V_O in a-In-Ga-Zn-O (In:Ga:Zn = 1:1:2) | HSE06 (relaxed in HSE06) (remark: a learned potential made the glass; not checked against measurements; the RPA puts such levels lower in energy) | standard deviation over samples of the +2/0 transition level, between each charge's most stable site 0.15 eV
amorphous SiO2 with 4.1 OH/nm², reaction [C6H4N3]* + HfCl4 → Cl* + [C6H4N3]HfCl3 at a full inhibitor layer of benzotriazole (bound by benzotriazole + OH* → C6H4N3* + H2O; 2.1 per nm²), less one molecule per cell,, at a gas pressure of 10 Pa, in a 1.45 nm² simulation cell | transition-state theory on HSE06-D3(BJ)//r2SCAN+rVV10 (remark: not checked against measurements; an unconfirmed saddle; one patch of a glass that a learned potential made; the reference layer relaxed to a lower form; the slab has a lower form; with estimated vibrations) | log10 of the rate constant from the adsorbed state in s⁻¹ at 250 °C -2.9
reaction Si(CH3)(OCH(CH2N(CH3)2)(CH3))* → dmap* + SiCH3* on Ni(111), dmap: 1-dimethylamino-2-propoxide | RPBE//rev-vdW-DF2 (remark: not checked against measurements) | reaction energy with each species adsorbed separately 0.15 eV
amorphous InGaZnO4 of low density (5.24 g/cm³), O atom (bonded to 1 In, 2 Ga and 1 Zn at 1.90 to 2.28 Å), defect-free, quenched sample 2 | r2SCAN with semicore states (remark: such values missed their lab check; a learned potential made the glass) | NQCC C_Q for ¹⁷O 4.67 MHz
4H-silicon carbide, Y_C defect, 4H crystal, defect of charge +3, Y shifted off the k-type C site as in a vacancy-interstitial complex, carrier-phonon scattering omitted, orientation-averaged | HSE06 (partly with r2SCAN force constants) + T-matrix and Boltzmann transport (remark: the same calculation in r2SCAN missed its lab check on dopants that give free carriers; the defect's scattering is probably a little low; from a small supercell, whose images affect the defect strongly) | number density of defects degrading the 300 K lattice thermal conductivity by 10% 1e+18 cm^-3 | number density of defects degrading the 300 K lattice thermal conductivity by 50% 2.1e+19 cm^-3
monoclinic hafnia (No. 14), N_O defect, charge 0, spin 1/2, on the O site with 3 Hf at a mean 2.08 Å, about C1 symmetry, nucleus: N with 3 Hf at 2.10 to 2.18 Å, part of the defect and with the most spin | r2SCAN on HSE06 geometries (remark: this charge is never the stable one; in a test radical the isotropic part was over 25% off the all-electron value) | ¹⁴N isotropic hyperfine coupling constant 40.3 MHz | b(¹⁴N) in A∥ = a + 2b 36.0 MHz
the aqueous cleavage of the Ge-Si bond of Ge(SiH3)(OH)2-SiH3 (a cluster model of SiGe) by HF2⁻, 1 further explicit water, etchant at 1 mol/L, associative path | r2SCAN-D4/SMD//B3LYP-D4 (remark: this method missed its lab check; no saddle was found, so a constrained structure stands in for it; with so few waters the separated reactants lie too high, so the etchant seems too reactive) | relative free energy of TS2 at 25 °C (Ge-Si cleavage, separated reactants taken as zero) 127.1 kJ/mol
otherwise clean silicon(001)-2×1, strained by +3.0% in-plane, reaction SiH2* → SiH* + H* (decomposition of an adsorbed fragment; the group's H moves to a surface Si atom that is two bonds from its site) bridging the two atoms of one dimer (Si and Si), lateral cell area of 2.51 nm² | transition-state theory on r2SCAN+rVV10 (remark: this method missed its lab check on barriers; a bare dimer is flat rather than buckled in some state; on this stretched face a flat dimer may be lower; the path was followed in a higher electronic state) | log10[k(400 °C)/s⁻¹] 5.0 | log10[k(600 °C)/s⁻¹] 6.8 | log10[k(800 °C)/s⁻¹] 8.0 | log10[k(1000 °C)/s⁻¹] 8.8
In2O3 with an amorphous structure, In atom (bonded to 6 O; 2.90 Å from the defect) (the higher in coupling of 2 such) at interstitial H (charge -1; as a hydroxyl; nearest metals In at 2.9 Å, In at 2.9 Å, In at 2.9 Å, In at 3.0 Å and In at 3.0 Å) | r2SCAN (remark: such values missed their lab check, which had only other elements; a learned potential made the glass; it may ionize in a larger cell; metals trap two of the electrons, and in HSE06 such forms are almost never as stable as charge +1; includes a lasting rearrangement of the glass; the sign means little, as η is near 1) | ¹¹⁵In quadrupole coupling C_Q (eQV_zz/h) 221 MHz | EFG tensor asymmetry 0.91
Mo((CH3)3CN)2(N(CH3)2)2 adsorbed on Mo(110) precovered with 11.4 Si per nm², lateral cell area: 1.75 nm² | r2SCAN+rVV10//rev-vdW-DF2 (remark: the same calculation in rev-vdW-DF2 missed its lab check on clean surfaces; the surface itself rearranges) | adsorption energy (negative values indicate binding) -3.26 eV | change in adsorbate binding energy from the clean surface (positive = weakened, negative = strengthened) 2.01 eV
the gas-phase reaction ZrFCl3 → ZrFCl2 + Cl | PBE0-D3(BJ) | r(Zr-Cl), leaving ligand, reactant geometry 2.324 Å | total bond order to the leaving ligand (Wiberg-Mayer analysis) 1.04 | relaxed stretching force constant of the bond being broken 247 N/m | atoms-in-molecules (AIM) charge on the leaving ligand in the reactant -0.60 e | unrelaxed electronic dissociation energy 507 kJ/mol
S adsorbed on clean Ir(111), coverage 15.7 nm⁻², reaction H2S(g) → S(surface) + H2(g), A = 0.76 nm² per surface cell | r2SCAN+rVV10 (remark: this method missed its lab check; a rebuilt layer, which a real surface needn't reach) | mean reaction energy between zero coverage and this coverage -0.77 eV
bare β-Ga2O3(010) surface, reaction SiMe3(NMe2) → SiMe3* + NMe2* (dissociative adsorption), lateral cell area of 1.37 nm² | HSE06-D3(BJ)//r2SCAN+rVV10 (remark: r2SCAN+rVV10 missed its lab check on barriers) | activation energy with respect to the adsorbed reactant 0.65 eV | energy of the transition state above the separated reactants -1.39 eV | reverse barrier 2.14 eV
the aqueous equilibrium [HfCl3(OH)(H2O)2] + Cl⁻ + H⁺ ⇌ [HfCl4(H2O)2] + H2O | PBE0-D3(BJ)/SMD//B3LYP-D4 with 12 explicit outer waters (remark: not checked against measurements, and ωB97M-V/SMD's mean absolute error on binding constants is 1.8 log units) | log_10 K (25 °C) -2.4
Sr-doped monoclinic ZrO2 (P21/c) with Sr on 9.38% of cation sites and charge-compensating vacancies on 4.69% of O sites, σ = 0, single SQS configuration, Zr29Sr3O61 | HSE06 on r2SCAN+rVV10 geometries (remark: not checked against measurements) | calculated VBM–CBM gap (counting any defect levels) 5.08 eV
neutral Li atom interacting with a neutral Ni atom in vacuum, lowest potential curve found, separated-atom asymptote set to zero | scalar-relativistic PBE0 (remark: not checked against measurements) | energy relative to the separated atoms at R = 0.07 Å 10358.6 eV | energy relative to the separated atoms at R = 0.1 Å 6077.9 eV | energy relative to the separated atoms at R = 0.125 Å 4253.6 eV | energy relative to the separated atoms at R = 0.15 Å 3117.0 eV | energy relative to the separated atoms at R = 0.2 Å 1802.8 eV | energy relative to the separated atoms at R = 0.25 Å 1107.2 eV
neutral He atom interacting with a neutral Li atom in vacuum, lowest potential curve found, separated-atom asymptote set to zero | scalar-relativistic CCSD(T) (remark: not checked against measurements) | energy relative to the separated atoms at R = 1.2 Å 1.421 eV | energy relative to the separated atoms at R = 1.3 Å 0.973 eV | energy relative to the separated atoms at R = 1.4 Å 0.701 eV | energy relative to the separated atoms at R = 1.5 Å 0.536 eV | energy relative to the separated atoms at R = 1.6 Å 0.433 eV | energy relative to the separated atoms at R = 1.8 Å 0.319 eV
reaction CoCp2* → Co(Cp)* + (Cp)* on Co(0001) | optB88-vdW//rev-vdW-DF2 (remark: this method puts whole depositions too far uphill) | reaction energy with each species adsorbed separately -1.46 eV
HCl-mediated Ge–O bond scission in the GeO2 model cluster GeCl2(OH)-OGeH3 in water, 1 M pre-complexed etchant, +3 explicit H2O, associative route | ωB97M-V/C-PCM//B3LYP-D4 (remark: this method missed its lab check) | complexation free energy at 25 °C (reactant complex minus separated reactants) 16.9 kJ/mol | ΔG of TS1 for Ge-Cl bond formation at 25 °C with respect to the separate reactants 33.9 kJ/mol | ΔG of the first intermediate (adduct) vs. separated reactants at 25 °C 31.3 kJ/mol | ΔG of the second intermediate vs. separated reactants (adduct, 25 °C) 20.6 kJ/mol | free energy at 25 °C of the third activated complex (cleavage of the Ge-O bond) with the separated reactants taken as zero 34.0 kJ/mol | Gibbs free energy change from the separated reactants to the product complex at 25 °C 23.1 kJ/mol
clean Ge(001)-(2×1) with a top layer of Si, reaction SiH4(g) → SiH3* + H* (dissociative adsorption) at the two atoms of one dimer (bare Si and bare Si), lateral cell area of 2.56 nm² | transition-state theory on r2SCAN+rVV10 (remark: this method missed its lab check on barriers) | base-10 logarithm of the per-site rate (s⁻¹, per free site) of barrier crossing from the gas at 1 Torr and 300 °C 4.0 | base-10 logarithm of the per-site rate (s⁻¹, per free site) of barrier crossing from the gas at 1 Torr and 400 °C 3.8 | base-10 logarithm of the per-site rate (s⁻¹, per free site) of barrier crossing from the gas at 1 Torr and 500 °C 3.7 | log k (base 10, s⁻¹) referenced to the adsorbed state, T = 300 °C 10.4 | log k (base 10, s⁻¹) referenced to the adsorbed state, T = 400 °C 10.7 | log k (base 10, s⁻¹) referenced to the adsorbed state, T = 500 °C 10.8
amorphous 1:1:4 indium-gallium-zinc oxide, In atom (neighbours O at 2.16, 2.18, 2.21, 2.26, 2.35 and 2.39 Å; nearest metal Ga at 3.12 Å; 2.72 Å from the defect) at interstitial H (charge +1; as a hydroxyl; nearest metals Zn at 2.5 Å, Zn at 2.5 Å, In at 2.6 Å, Zn at 2.7 Å and In at 2.7 Å) | HSE06 on r2SCAN geometries (remark: such values missed their lab check, which had only other elements; a learned potential made the glass; includes a lasting rearrangement of the glass) | ¹¹⁵In quadrupole coupling C_Q (eQV_zz/h) 247 MHz | EFG tensor asymmetry 0.06
gas-phase reaction AsCl2(NHtBu) → AsCl2 + NHtBu | PBE0-D3(BJ) (remark: not checked against measurements) | bond dissociation energy at 298 K (as an enthalpy) 266.5 kJ/mol | molar reaction entropy Δ_rS_m at 298 K and 1 bar 191 J/(mol K)
Ru(0001), with a quarter layer of O in hcp hollows (2×2), O atom (bonded to H and C, and to Ru of the surface; donating an H bond to O) of intact adsorbed tBuOH, coverage 0.99 per nm² | r2SCAN ΔSCF on r2SCAN+rVV10 geometries (remark: not checked against measurements) | core-level O 1s binding-energy shift (relative to O bonded to H and C in gaseous tBuOH, after adding the adsorbate-free surface's work function) -0.52 eV | initial-state part of the O 1s shift (relative to O bonded to H and C in gaseous tBuOH, after adding the adsorbate-free surface's work function) 2.30 eV | final-state (screening) part of the O 1s shift (relative to O bonded to H and C in gaseous tBuOH, after adding the adsorbate-free surface's work function) -2.82 eV
rock salt Ga0.75Sc0.25N with In on 8.33% of the cation sites, stress-free, one quasi-random Ga32Sc12In4N48 cell | LDA (remark: the same calculation in HSE06 missed its lab check) | calculated VBM–CBM gap (counting any defect levels) 1.29 eV
clean (110) surface of tungsten, (cyclopentadienyl)tris(dimethylamido)hafnium adsorbed on a full inhibitor layer of diethyl sulfide (bound by Et2S → C2H5S* + C2H5*; 2.7 per nm²), slab cell with a surface area of 1.48 nm² | transition-state theory on optB88-vdW//r2SCAN+rVV10 (remark: not checked against measurements; with estimated vibrations) | Arrhenius Ea for molecular desorption at 250 °C 0.82 eV | lg(k_des/s⁻¹), molecular desorption, T = 150 °C 9.3 | lg(k_des/s⁻¹), molecular desorption, T = 250 °C 11.2 | lg(k_des/s⁻¹), molecular desorption, T = 350 °C 12.4
amorphous Si3N4 with 4.3 NH2 and 4.3 NH per nm², GeCl4 adsorbed, 1.16 nm² cell | transition-state theory on rev-vdW-DF2//r2SCAN+rVV10 (remark: not checked against measurements; includes a surface proton's move; one patch of a glass that a learned potential made; the slab has a lower form) | Arrhenius Ea for molecular desorption at 250 °C 0.90 eV | lg(k_des/s⁻¹), molecular desorption, T = 150 °C 6.3 | lg(k_des/s⁻¹), molecular desorption, T = 250 °C 8.3 | lg(k_des/s⁻¹), molecular desorption, T = 350 °C 9.7 | lg(k_des/s⁻¹), molecular desorption, T = 450 °C 10.7
VSi2 (vanadium disilicide) (No. 180), Al_Si defect | RPBE + defect scattering theory (remark: not checked against measurements; only the initial slope, as a whole at.% may add far less) | average residual resistivity per at.% over crystal directions, dilute limit 8.17 μΩ cm per at.%
Hf0.5Zr0.5O2:Mg (Pca2₁, 3.12% cation-site substitution, 1.56% of O sites vacant for charge balance), film orientation (001), biaxial strain +3%, alloy model: one Zr16Hf15MgO63 SQS, domain state: single, tensor axes: 1 = long axis, 3 = P direction from the fluorite reference | r2SCAN+rVV10 (remark: not checked against measurements) | elastic constant C11 156 GPa | elastic constant C22 338 GPa | elastic constant C33 335 GPa | elastic constant C23 97 GPa | elastic constant C13 43 GPa | elastic constant C12 26 GPa
single Al adatom on Al(111) with a 3:1 Al:Zn mixed surface layer | RPBE (remark: not checked against measurements; a lower route may have been missed; the added element's arrangement is assumed) | minimum activation energy for surface diffusion by hopping 0.164 eV | energy barrier for the exchange mechanism with a surface atom 0.213 eV
hydrogen interstitial near the heterointerface of an amorphous Hf0.5Zr0.5O2 film on amorphous SiO2, 0.1 Å from interface 1 in a-Hf0.5Zr0.5O2, bonded to 1 O for q = +1 and to 1 Hf for q = -1, EF at the VBM of a-Hf0.5Zr0.5O2, relative to H2 molecules | r2SCAN (remark: one site in one model; not checked against measurements) | formation energy for a defect charge of 0 2.28 eV
splitting of SiI3N(CH3)2* into N(CH3)2* and SiI3* on the tetragonal WSi2(112) surface with silicon as the outermost layer | rev-vdW-DF2 (remark: not checked against measurements) | reaction energy with each species adsorbed separately -1.17 eV
unsupported 8-cation-layer ZrO2 (100) slab cleaved from the tetragonal P42/nmc phase, top and bottom surfaces each with 5 H2O added per 37 Å², Miller indices of the 3.6 × 3.6 × 5.2 Å cell | PBEsol on r2SCAN+rVV10 geometries (remark: the same calculation in r2SCAN+rVV10 missed its lab check; rough, as the bare film leaves this phase) | mean H2O uptake energy per molecule, relative to the adsorbate-free film (negative if downhill) -0.970 eV